Calculated properties

α-GaPO$_{4}$ in P3$_{1}$21, face: (0 1 2), atoms: as cut
functional: a search for surface states (r²SCAN)
calculated E$_{g}$(surface): 0.10 eV

ZrTe$_{3}$O$_{8}$ in Ia$\bar{3}$, face: (1 0 0), atoms: as cut
functional: a search for surface states (r²SCAN)
calculated E$_{g}$(surface): 2.02 eV

Tl3AsS3 in R3m
functional: a search for surface states (r²SCAN+rVV10)
calculated E$_{g}$(surface): 1.15 eV

ZnBeSi$_{2}$N$_{4}$ in Pmn2$_{1}$
functional: a search for surface states (r²SCAN)
calculated E$_{g}$(surface): 3.49 eV